First-principles data

| Compound | Space group | Case | Functional | Surface energy [J/m2] |
|---|---|---|---|---|
| dicopper tin trisulfide (Cu2SnS3) | Fdd2 | (010) surface plane, slab thickness = 5.7 Å | GGA-PBEsol | 0.49 |
| BiCuBa | I41md | (110) surface plane, slab thickness = 6.6 Å | r²SCAN | 0.51 |